Computed values

[r2SCAN-D4//ωB97X-D3(BJ)] gaseous Ni(dmae)2, name: bis(2-dimethylaminoethoxo)nickel: electronic energy of the triplet relative to the singlet = 0.23 eV